Task: estimate the HSE06 hybrid DFT result for Sn2SeS (space group P4/mmm) (remark: doubtful: it includes the strain energy of another functional's geometry).
Answer: formation energy referenced to the Fm-3m phases of SnSe and SnS 14.28 meV atom⁻¹

Q: What does GGA-PBEsol give for Sn4SeS3 (space group Pm-3m) (remark: doubtful: the cell and its end members may not have kept one structure)?
A: The formation energy referenced to the Fm-3m phases of SnSe and SnS is 11.04 meV atom⁻¹.